We ran r²SCAN+rVV10 on the band of the bend of GeH bonded to three Si (2 modes per cell) at the reacting site after the step H* + H* → H2(g) (with one atom from each of two neighbouring top atoms that aren't dimerised (SiH-H and GeH-H); each site atom also has an outer H) on H-terminated Si(001)-(2×1) (2.4 nm² surface cell) (remark: the product may have lower forms) and found that its lowest harmonic normal-mode frequency within the band is 561 1/cm and its harmonic wave number of the uppermost mode in the band is 570 1/cm.

We ran HSE06 ΔSCF on r²SCAN+rVV10 geometries on an O atom (in C6H15O3Si; bonded to C and Si) of the adsorbed product of the step O-H* + Si(OEt)4 → O-Si(OEt)3* + EtOH on amorphous InGaZnO4 with 6.9 OH groups/nm² (adsorption density 0.86 nm⁻²) (remark: its lab check passed, but had no case like this; one small patch, and a learned potential made the glass; the surface is metastable, as it has a lower form; the product may have lower forms) and found that its O 1s XPS binding energy referred to the vacuum level of the surface before adsorption and calibrated to a single measured peak is 536.84 eV and its XPS chemical shift of O 1s from the substrate component is 2.31 eV.

When the reaction C2H5S* → C2H4 + SH* at a full inhibitor layer of ethanethiol (bound by EtSH → C2H5S* + ½ H2; 6.3 per nm²) on bare Ru(0001) (1.57 nm² cell) is calculated with transition-state theory on optB88-vdW//r²SCAN+rVV10 (remark: r2SCAN+rVV10 missed its lab check on layers' densities and losses; a higher saddle may lie on the way; the loss may only thin the layer; the path was followed in a higher electronic state; the saddle covers only part of the step; with estimated vibrations), the log10(net TOF / s⁻¹) at 150 °C, without competing reactions is -5.0, the log10(net TOF / s⁻¹) at 250 °C, without competing reactions is -1.5, the log10(net TOF / s⁻¹) at 350 °C, without competing reactions is 0.8 and the log10(net TOF / s⁻¹) at 450 °C, without competing reactions is 2.5.

We ran r²SCAN+rVV10 on the reaction O-H* + MoCl5 → O-MoCl4* + HCl at a full inhibitor layer of (dimethylamino)trimethylsilane (bound by SiMe3(NMe2) + H* → SiC3H9* + C2H7N; 2.8 per nm²), less one molecule per cell, on amorphous SiO2 with 4.1 OH/nm² (surface cell area 1.45 nm²) (remark: one patch of a glass that a learned potential made; the slab has a lower form) and found that its Bader charge of the reacting O atom at the transition state is -1.38 e, its Bader charge of the reacting H atom at the transition state is 0.52 e, its Bader charge of the reacting Mo atom at the transition state is 2.20 e and its Bader charge of the reacting Cl atom at the transition state is -0.47 e.

We ran r²SCAN-D4//ωB97X-D3(BJ) on the gas-phase ion-pair formation e⁻ + SiH3(NEtMe) → SiH3⁻ + NEtMe⁺ (rearranged) + e⁻ (remark: not checked against measurements) and found that its thermochemical threshold at 0 K is 7.50 eV.

When the band of the Si-F stretch of F bonded to Si (mixed with the Si-N stretch of NH bonded to two Si; motion of the slab's own bonds; the higher in wavenumber of 2 such; 2 modes per cell) on amorphous Si3N4 with 4.3 F and 4.3 NH per nm² (1.2 nm² cell) is calculated with PBEsol (remark: not checked against measurements; one small patch, and a learned potential made the glass; rough, from few k-points), the IR intensity per cell summed over both in-plane directions is 520 km/mol.

When Al0.67Sc0.33N with dual cation substitution by Zn (4.17%) and Ti (4.17%) in the layered-hexagonal (h-BN-type) phase, layers held planar (unstressed, disorder represented by a single Al28Sc16Ti2Zn2N48 quasirandom cell) is calculated with r²SCAN+rVV10, the effective coordination of Al atoms is 4.5, the d_mean(Al), bond length is 1.975 Å, the effective coordination of Sc atoms is 4.8, the d_mean(Sc), bond length is 2.112 Å, the effective coordination of Ti atoms is 4.8 and the d_mean(Ti), bond length is 1.997 Å.

We ran r²SCAN+rVV10//rev-vdW-DF2 on the reaction Ta((CH3)3CN)(N(CH3)2)3(g) + 2 SiHCl3(g) → TaSi2(s) + CH3C(CH2)CH3(g) + 2 CH3NCH2(g) + 2 HCN(g) + 3/2 H2(g) + 6 HCl(g) (remark: this method missed its lab check, putting depositions too far uphill) and found that its ΔE_rxn (electronic) is 12.24 eV, its Gibbs reaction energy at 200 °C, all gases at 1 bar each is 4.65 eV, its Gibbs reaction energy at 300 °C, all gases at 1 bar each is 3.30 eV and its Gibbs reaction energy at 400 °C, all gases at 1 bar each is 1.95 eV.

We ran rev-vdW-DF2 on the Ta(CH3O)2N adsorbate on an ε-TaN(10-11) slab with N termination and found that its Ta–N bond length in the adsorbate is 1.92 Å.

We ran transition-state theory on r²SCAN+rVV10 on the reaction O-[C3H9Si]* + HfCl4 → O-HfCl3* + [C3H9Si]Cl at a full inhibitor layer of (dimethylamino)trimethylsilane (bound by SiMe3(NMe2) + H* → SiC3H9* + C2H7N; 2.5 per nm²), less one molecule per cell, on amorphous HfO2 with 6.7 OH/nm² (cell footprint 1.19 nm², gas pressure set to 10 Pa) (remark: not checked against measurements; one patch of a glass that a learned potential made; with estimated vibrations) and found that its log10 of the pre-exponential factor for the reaction from the adsorbed state in s⁻¹ at 250 °C is 13.1 and its log10[k(250 °C)/s⁻¹] for the adsorbed precursor state reacting is -9.3.

When gaseous CF4 (name: carbon tetrafluoride) is calculated with ωB97X-D3(BJ), the Hirshfeld charge on C is 0.29 e and the partial charge per F atom (Hirshfeld) is -0.07 e.

We ran transition-state theory on rev-vdW-DF2//r²SCAN+rVV10 on tricarbonyl(trimethylenemethane)ruthenium adsorbed on a full inhibitor layer of 3-hexyne (bound by hexyne → C6H9* + ½ H2; 3.3 per nm²), less one molecule per cell, on bare Mo(110) surface (cell footprint 1.54 nm², gas pressure set to 10 Pa) (remark: not checked against measurements; with estimated vibrations) and found that its log10 θeq of the intact molecule at 250 °C, neglecting reactions is -1.4.

When W substituting for S in free-standing monolayer 2H-MoS2 is calculated with HSE06 (remark: such sites, shapes and spins missed their lab check), the total spin magnetisation (q = 0) is 2 μB, the minimum W–Mo distance for defect charge 0 is 2.50 Å, the Bader charge of W for the defect in charge state 0 is 0.59 e, the total spin magnetisation (q = -1) is 3 μB, the minimum W–Mo distance for defect charge -1 is 2.68 Å and the Bader charge of W for the defect in charge state -1 is 0.47 e.

We ran r2SCAN on Ca5Pb3 (P63/mcm) (r2SCAN structure) and found that its ⟨vF⟩ is 2.61 ×10⁵ m/s.

We ran RPBE//rev-vdW-DF2 on AlH3 adsorbed on θ-CuAl2(001) with Al termination (remark: the same calculation in rev-vdW-DF2 missed its lab check on binding energies) and found that its harmonic free energy of adsorption at 10 Pa and 200 °C is -0.31 eV, its harmonic free energy of adsorption at 10 Pa and 300 °C is -0.05 eV and its harmonic free energy of adsorption at 10 Pa and 400 °C is 0.21 eV.

When an O atom (bonded to 3 Ga; 3.98 Å from the defect) at interstitial H (charge -1; as a hydroxyl; nearest metals Ga at 2.4 Å, Ga at 2.7 Å, In at 2.7 Å, Ga at 2.9 Å and Ga at 3.6 Å) in amorphous ternary oxide containing indium and gallium in a mole ratio of 1 to 5 is calculated with r2SCAN (remark: such values missed their lab check; a learned potential made the glass; metals trap two of the electrons, and in HSE06 such forms are almost never as stable as charge +1; includes a lasting rearrangement of the glass), the ¹⁷O NMR quadrupolar coupling parameter C_Q is 4.80 MHz and the quadrupolar asymmetry is 0.10.

When t-Hf0.5Zr0.5O2 (space group P42/nmc) co-doped with 12.5% Gd and 6.25% Ce on cation sites plus 3.12% compensating V_O per O site (unstressed, disorder represented by a single Hf13Zr13Gd4Ce2O62 quasirandom cell) is calculated with HSE06 on r²SCAN+rVV10 geometries (remark: not checked against measurements; the polar phase is strongly distorted; a more distorted form of the stress-free polar phase is lower; the tetragonal cell is distorted, and is tetragonal only on average; nearer to cubic than to tetragonal; 4f levels left out), the highest occupied state relative to that of the ferroelectric Pca2_1 phase (anion alignment) is -0.02 eV and the conduction-band-minimum shift from the polar Pca21 phase's value, anion-aligned is -0.21 eV.

We ran transition-state theory on optB88-vdW//r²SCAN+rVV10 on the reaction [C6H13S]* + Hf(NMe2)4 → NMe2* + [C6H13S]Hf(NMe2)3 (Hf(NMe2)4 = tetrakis(dimethylamido)hafnium) at a full inhibitor layer of hexanethiol (bound by HexSH → C6H13S* + ½ H2; 6.1 per nm²), less one molecule per cell, on bare W(110) (1.48 nm² cell, gas at 10 Pa) (remark: not checked against measurements; from a constrained structure, not a true saddle; the reference layer relaxed to a lower form; with estimated vibrations) and found that its log10[k(250 °C)/s⁻¹] for the adsorbed precursor state reacting is -59.2.

We ran HSE06 on r²SCAN+rVV10 geometries on cubic zinc-blende AlN with 16.7% of the cations substituted by Mg and 16.7% by Zr (unstressed, disorder represented by a single Al32Mg8Zr8N48 quasirandom cell) (remark: not checked against measurements) and found that its valence band offset relative to the wurtzite phase (anion-aligned) is -0.36 eV and its CBM relative to wurtzite CBM (aligned at the anions) is -0.35 eV.

When an adlayer of atomic I on Cu(111) (0.9 nm² cell) is calculated with rev-vdW-DF2, the work function at an adsorbate density of 1.1 nm⁻² is 4.90 eV, the mean net charge per adsorbate from Bader analysis, coverage 1.1 per nm² is -0.25 e, the work function at an adsorbate density of 2.2 nm⁻² is 4.85 eV, the mean net charge per adsorbate from Bader analysis, coverage 2.2 per nm² is -0.25 e, the work function at an adsorbate density of 3.3 nm⁻² is 4.84 eV and the mean net charge per adsorbate from Bader analysis, coverage 3.3 per nm² is -0.25 e.

When Ge-doped polar orthorhombic (Pca2_1) Hf0.5Zr0.5O2 with Ge on 6.25% of the cation sites and uncompensated vacancies on 1.56% of the O sites (unstressed, disorder represented by a single Hf15Zr15Ge2O63 quasirandom cell) is calculated with LDA (remark: not checked against measurements), the isotropic aggregate bulk modulus, (KV + KR)/2 is 210 GPa and the modulus of rigidity (Hill average) is 101 GPa.

We ran ωB97M-V//r²SCAN+rVV10 on the ligand transfer F* + BCl3 → Cl* + BFCl2, which hands Cl to a top Al atom (originally bonded to 6 F; already with 2 Cl in place of as many F) on sixfold-coordinated site on the α-AlF3 (01-12) surface (1.92 nm² supercell) (remark: r2SCAN+rVV10 missed its lab check on barriers; a higher saddle may lie on the way; the barrier may be largely the molecule's release from another site; the product has a lower form) and found that its overall barrier including desorption (largest rise from any state to a later one) is 3.27 eV.

When Be on C's site in 4H-SiC (P63mc) (on the quasi-cubic site of C, net spin 0 μB at charge +4 and 1 μB at charge +3) is calculated with HSE06 + one-dimensional multiphonon theory (remark: it has rearranged away from the named sites; an unsure charge correction; the repulsion is overstated; such values missed their lab check badly, and real capture can be far faster), the hole capture cross section by direct multiphonon emission at 300 K for the defect in charge state +3 is 1.4e-21 cm², the hole capture cross section by direct multiphonon emission at 150 K for the defect in charge state +3 is 1.5e-23 cm², the hole capture cross section by direct multiphonon emission at 450 K for the defect in charge state +3 is 1.2e-20 cm², the direct multiphonon rate coefficient for hole capture at T = 300 K into the defect with initial charge q = +3 is 1.3e-14 cm³/s and the thermal activation energy of σp near 300 K, hole capture by the defect in charge state +3 is 0.15 eV.